Formula, Case, Theory, Remark, Atomic s spin population ρ_s in the PAW sphere [electrons]
low-density a-InGaZnO4 (ρ = 5.53 g/cm³), "H atom (neighbours In at 2.11 Å (which has 5 O); nearest O at 1.98 and 2.65 Å) at interstitial H (charge 0; as H on metal; nearest metals In at 2.1 Å, In at 2.7 Å, In at 2.8 Å, Zn at 3.0 Å and In at 3.4 Å)", HSE06 on r2SCAN geometries, a learned potential made the glass; this form is never the stable one in HSE06, 0.256